First-principles data

Compound & Case & Method & r_H–I (bond formed during the reaction) [Å] & Mayer bond order (MBO) of the H–I bond created during the reaction \\
\hline
the reactant complex of the gas-phase protolysis Hf(OH)3I + H2O → Hf(OH)4 + HI & singlet & ωB97X-D3(BJ) & 2.88 & 0.03 \\
pre-reactive complex for the protonolysis reaction TiI4 + CH3CH2OH → Ti(CH3CH2O)I3 + HI in the gas phase & singlet & ωB97X-D3(BJ) & 2.71 & 0.04 \\